First-principles data

formula  space group  system  theory  result
triclinic AuSnF₆  P-1  197Au Mössbauer spectrum  r²SCAN+rVV10  quadrupole splitting (Au) -2.90 mm/s; field gradient Vzz (Au) -27.3 ×10²¹ V/m²; field gradient's asymmetry (Au) 0.04
La2AuIn3  Pmm2  197Au Mössbauer spectrum  DFT (r2SCAN)  quadrupole splitting (Au) 4.29 mm/s; field gradient Vzz (Au) 40.3 ×10²¹ V/m²; field gradient's asymmetry (Au) 0.13
orthorhombic Ca₂MgAu₉Zn₂  C222  -  DFT (r2SCAN)  field gradient's asymmetry (Mg) 0.03
tetragonal YMn₂Pd₉  P4/mmm  -  r²SCAN+SOC  orbital moments (spins along c, Mn) 0.013 μB; orbital moments (spins along a, Mn) 0.012 μB